MoReB2 [I41md]
functional: DFT-PBE
calculated E_gap: 0.0 eV

MnP-type iron arsenide, biaxial ε_∥ = +0.75%, (100) plane
functional: SevenNet-l3i5 (machine-learned potential)
E_strained − E_unstrained: 0.402 meV per atom
average of the two in-plane principal stresses (tension taken as positive): 0.576 GPa

10H-SiC [P3m1]
functional: DFT (LDA)
calculated minimum vertical band gap: 3.082 eV
lab value: SiC (3C, F-43m): smallest direct gap 6.0 eV (298 K)

CaZrPd4Sb2 [R-3m], at 2 GPa
functional: SevenNet-l3i5 (machine-learned potential)
volume per atom: 19 Å^3/atom